DFT results

Formula; Space group; System; Method; Result
Hg₂NbF₆; P3̄1m; neutral missing fluorine atom, cell size N_atoms = 27; HSE; density of states within about 0.4 eV of the Fermi energy 0.028 states/eV per atom
La2NBi; P4/nmm; (100) surface, 11.9 Å film; GGA-PBEsol; surface energy σ 0.9 J/m2
monoclinic zinc tungstate; -; -; DD-RSH-CAM; "computed largest spacing between adjacent energy levels near the Fermi level 5.578 eV; computed gap between the highest occupied and lowest unoccupied levels 5.578 eV"
K₂IrF₆ (potassium hexafluoroiridate(IV)); P3̄m1; neutral interstitial helium atom, cell size N_atoms = 27; GGA-PBEsol; "density of states within about 0.4 eV of the Fermi energy 0.545 states/eV per atom; spin polarisation near the Fermi level -59.14 %; net magnetic moment of the simulation cell (spin only) 3 μ_B; maximum site-projected spin moment 0.580 μ_B"